Computed values

formula & space group & system & method & remark & result \\
\hline
amorphous InGaZnO₄ generated with a cooling rate of 270 K/ps & - & O atom (of a hydroxyl; neighbours In at 2.16 Å (which has 6 O), In at 2.25 Å (6 O), Zn at 2.26 Å (5 O), Zn at 2.45 Å (5 O); H at 0.969 Å; 0.97 Å from the defect) at interstitial H (charge +1; as a hydroxyl; nearest metals In at 2.5 Å, Zn at 2.5 Å, Zn at 2.7 Å, Zn at 2.7 Å and In at 2.7 Å) & LAK ΔSCF on r2SCAN geometries & a learned potential made the glass; without the cell's charged background, about 0.2 eV higher per unit of positive charge & core-level O 1s binding-energy shift (relative to its element's mean in the defect-free film) 1.57 eV \\
amorphous In-Ga-Zn oxide (In:Ga:Zn = 2:2:1) & - & O atom (neighbours Ga at 1.80 Å (which has 4 O), Ga at 1.80 Å (4 O); 2.92 Å from the defect) at interstitial H (charge -1; as H on metal; nearest metals Ga at 1.7 Å, Zn at 1.8 Å, Zn at 2.7 Å, Ga at 3.0 Å and Ga at 3.1 Å) & HSE06 ΔSCF on r2SCAN geometries & not checked against measurements; a learned potential made the glass; usually not the lowest form at this charge; without the cell's charged background, about 0.2 eV higher per unit of positive charge & core-level O 1s binding-energy shift (relative to its element's mean in the defect-free film) -0.28 eV \\
amorphous SiO₂ capped with amorphous Hf₀.₅Zr₀.₅O₂ & - & O atom (bonded to 3 Zr at 2.04 to 2.12 Å; 1.6 Å into the amorphous Hf0.5Zr0.5O2 from the interface) in a stack & r2SCAN ΔSCF on HSE06 geometries & atoms' shifts narrowly missed their lab check; one small model of the interface & core-level O 1s binding-energy shift (relative to the mean line inside the amorphous Hf0.5Zr0.5O2) 0.49 eV \\
metal-insulator-metal stack (amorphous Al₂O₃, W(110) electrodes, O excess of 6.2 atoms/nm²) & - & O atom (bonded to 3 Al at 1.78 to 1.91 Å; 3.7 Å into the amorphous Al2O3 from the electrode's outer plane) in a stack & LAK ΔSCF on r2SCAN geometries & atoms' shifts narrowly missed their lab check; one small model of the interface; the stack has a lower, rebuilt form; the shift's zero is unsure by a few tenths of an eV & core-level O 1s binding-energy shift (relative to the mean line 3 to 5.5 Å from the metal in the amorphous Al2O3) -0.46 eV \\
hydroxylated m-HfO₂(1̄11) with terminal and bridging OH coverages of 2.3 and 2.3 nm⁻² & - & O atom (in C12H27HfO3; bonded to C and Hf) of the adsorbed product of the step O-H* + Hf(OtBu)4 → O-Hf(OtBu)3* + tBuOH, coverage 0.76 per nm² & r2SCAN ΔSCF on r2SCAN+rVV10 geometries & not checked against measurements; the product may have lower forms & core-level O 1s binding-energy shift (relative to O bonded to C and Hf in gaseous Hf(OtBu)4) -0.07 eV; initial-state part of the O 1s shift (relative to O bonded to C and Hf in gaseous Hf(OtBu)4) 0.89 eV; final-state (screening) part of the O 1s shift (relative to O bonded to C and Hf in gaseous Hf(OtBu)4) -0.96 eV \\
Hf₀.₅Zr₀.₅O₂/SiO₂ gate stack on Si(001) & - & O atom (bonded to 1 Hf at 2.02 Å and 2 Zr at 2.16 to 2.23 Å; 1.9 Å into the amorphous Hf0.5Zr0.5O2 from the SiO2/Hf0.5Zr0.5O2 interface nearest the channel's lower face) in a stack & PBEsol ΔSCF on HSE06 geometries & atoms' shifts narrowly missed their lab check; one small model of the interface; a final state kept from drawing electrons into an empty level; includes this model's interface dipole & core-level O 1s binding-energy shift (relative to the mean line inside the amorphous SiO2 on the channel's upper face) -1.76 eV; initial-state part of the O 1s shift (relative to the mean line inside the amorphous SiO2 on the channel's upper face) -0.36 eV; final-state (screening) part of the O 1s shift (relative to the mean line inside the amorphous SiO2 on the channel's upper face) -1.40 eV \\
non-crystalline In–Ga–Zn oxide with [In]:[Ga]:[Zn] = 1:1:4 & - & O atom (neighbours Ga at 1.87 Å (which has 4 O), Zn at 2.04 Å (4 O), In at 2.18 Å (5 O), Zn at 2.23 Å (5 O)), defect-free, quenched sample 3 & r2SCAN ΔSCF & not checked against measurements; a learned potential made the glass & core-level O 1s binding-energy shift (relative to its element's mean in the defect-free film) 0.09 eV \\
amorphous indium gallium oxide with an atomic In:Ga ratio of 1:5 & - & O atom (neighbours Ga at 1.89 Å (which has 4 O), Ga at 1.92 Å (4 O), In at 2.25 Å (5 O), In at 2.53 Å (5 O); 2.51 Å from the defect) at an O vacancy (charge +2; the missing O was bonded to 1 In and 3 Ga; nearest metals In at 2.0 Å, Ga at 2.2 Å, Ga at 2.4 Å, Ga at 2.8 Å and Ga at 3.3 Å) & HSE06 ΔSCF on r2SCAN geometries & not checked against measurements; a learned potential made the glass; includes a lasting rearrangement of the glass; without the cell's charged background, about 0.2 eV higher per unit of positive charge & core-level O 1s binding-energy shift (relative to its element's mean in the defect-free film) 0.73 eV \\
tetragonal SrTiO3 & I4/mcm & vacancy of Sr, charge -2, atom: O with 2 Ti at 1.91 to 1.95 Å and 3 Sr at 2.61 to 2.78 Å, 2.9 Å from the defect & r2SCAN ΔSCF & such values missed their lab check & core-level O 1s binding-energy shift (relative to the same site in the perfect crystal) 0.08 eV; core-level O 1s binding-energy shift (relative to the mean over O's sites in the perfect crystal) 0.07 eV; initial-state part of the O 1s shift (relative to the same site in the perfect crystal) 0.08 eV; final-state (screening) part of the O 1s shift (relative to the same site in the perfect crystal) 0.00 eV \\
amorphous SiO₂ capped with amorphous HfO₂ & - & O atom (bonded to 3 Hf at 1.97 to 2.09 Å; 3.8 Å from the defect's centre; 3.2 Å into the amorphous HfO2 from the interface) at an O vacancy (charge +1; spin moment 1 μB; 5.5 Å into the amorphous HfO2 from the interface) in a stack & HSE06 ΔSCF & atoms' shifts narrowly missed their lab check; one small model of the interface; the mean of any spin-split line & core-level O 1s binding-energy shift (relative to the mean line inside the amorphous HfO2 without the defect) -0.07 eV \\
HfO₂/GaN(0001) interface & - & O atom (bonded to 4 Hf at 2.16 to 2.28 Å; 1.6 Å into the amorphous HfO2 from the interface at the N face (000-1) of GaN) in a stack & HSE06 ΔSCF & atoms' shifts narrowly missed their lab check; one small model of the interface & core-level O 1s binding-energy shift (relative to the mean line inside the amorphous HfO2) 0.48 eV \\
amorphous In-Ga-Zn oxide (In:Ga:Zn = 3:1:2) & - & O atom (of those within 4 Å) whose 1s level changes most at an O vacancy holding one H (charge -1; with two electrons trapped on metals) & r2SCAN ΔSCF & not checked against measurements; a learned potential made the glass; without the cell's charged background, about 0.2 eV higher per unit of positive charge; most sites may ionize in a larger cell; some sites include a lasting rearrangement of the glass; most sites are probably less stable than at charge +1 & core-level O 1s binding-energy shift (relative to its element's mean in the defect-free film, mean over 10 sites) -0.41 eV; core-level O 1s binding-energy shift (relative to its element's mean in the defect-free film, lowest of 10 sites) -0.89 eV; core-level O 1s binding-energy shift (relative to its element's mean in the defect-free film, highest of 10 sites) 0.68 eV \\